Crystal; Case; Method; Remark; Segregation energy E_seg (zero: solute substituting in bulk NiSi, negative: bound) [eV]
Ni on the Si site at the (111) twin boundary in MnP-type NiSi; substituting on the most compressed Si site, one antisite atom per 1.14 nm²; r2SCAN meta-GGA; not checked against measurements; 0.29